Simulation summary

* amorphous In-Ga-Zn oxide (In:Ga:Zn = 3:2:1), O atom (neighbours Ga at 1.81 Å (which has 4 O), In at 2.14 Å (6 O), In at 2.21 Å (5 O); 3.12 Å from the defect) at an O vacancy (charge 0; the missing O was bonded to 1 In, 1 Ga and 2 Zn; nearest metals Ga at 1.7 Å, Zn at 2.0 Å, In at 2.4 Å, Zn at 2.5 Å and Ga at 3.2 Å): LAK with a full core hole on r2SCAN geometries (remark: such values missed their lab check; a learned potential made the glass) shift of the onset of the O K-edge absorption (relative to the same atom without the defect) -0.62 eV, shift of the centroid of the O K-edge absorption (relative to the same atom without the defect) 0.18 eV
* w-AlN, Zr-Ti pair (Zr<sub>Al</sub>–Ti<sub>Al</sub>), charge -1, spin 1/2, about Cs symmetry, nucleus: N with 3 Al at 1.87 to 1.89 Å, 1 Ti at 2.09 Å and 1 Zr at 2.59 Å, 2.59 Å from the atom with the most spin: r2SCAN on HSE06 geometries (remark: the ground state is unsure; in a test radical the isotropic part was over 25% off the all-electron value) isotropic ¹⁴N hyperfine coupling a 1.18 MHz, axial ¹⁴N hyperfine coupling b (A∥ = a + 2b) 1.87 MHz
* amorphous In-Ga-Zn oxide (In:Ga:Zn = 1:3:6), O atom (bonded to 1 Ga and 3 Zn; 3.15 Å from the defect) at interstitial H (charge -1; as H on metal; nearest metals Zn at 1.7 Å, Zn at 1.9 Å, Zn at 2.0 Å, Zn at 3.1 Å and Zn at 3.4 Å): HSE06 on r2SCAN geometries (remark: such values missed their lab check; a learned potential made the glass; usually not the lowest form at this charge; includes a lasting rearrangement of the glass) quadrupole coupling C_Q of ¹⁷O -2.65 MHz
* single N<sub>2</sub> molecule on pristine unsupported hexagonal BL SiO<sub>2</sub>, activated complex for permeation: r2SCAN+rVV10 widening of the opening (mean in-plane move of the nearest O atoms away from the guest) 0.06 Å, widening of the opening (mean in-plane move of the nearest Si atoms away from the guest) 0.02 Å
* defect complex of N_O and H near the interface of amorphous HfO<sub>2</sub> on amorphous In<sub>3</sub>GaZn<sub>2</sub>O<sub>8</sub>, depth in a-In<sub>3</sub>GaZn<sub>2</sub>O<sub>8</sub> = 0.5 Å, relative to interface 1: HSE06 hybrid DFT (remark: one site in one model; the passivant doesn't stay bonded at the defect) net spin moment (charge state +2) 0.00 μB
* pristine Mo(110) slab, band of the Mo-F stretch of F bonded to Mo and W (4 modes per cell) at the reacting site before the step WF5* → WF4* + F* (earlier: WF6 dissociates at its bond to F), in-plane cell area of 1.1 nm²: rev-vdW-DF2 mean length of the stretching bonds 2.214 Å
* amorphous indium gallium oxide with an atomic In:Ga ratio of 1:5, 13 O atoms (those within 4 Å of the defect) at an O vacancy (charge 0; the missing O was bonded to 3 Ga; nearest metals Ga at 1.5 Å, Ga at 1.8 Å, Ga at 2.4 Å, Ga at 2.9 Å and In at 3.6 Å): r2SCAN meta-GGA (remark: not checked against measurements; a learned potential made the glass) mean initial-state O 1s binding-energy shift (relative to the same atoms without the defect) 0.02 eV
* C-type Y<sub>2</sub>O<sub>3</sub>, Zr-Zr pair (Zr<sub>Y</sub>–Zr<sub>Y</sub>), charge -1, spin 1/2, on the Y site with 6 O at a mean 2.28 Å and the Y site with 6 O at a mean 2.28 Å, about C1 symmetry, nucleus: Zr with 6 O at 2.16 to 2.26 Å, part of the defect and with the most spin: DD-PBE0 on HSE06 geometries net spin on the atom (in its Voronoi cell) 0.457 electrons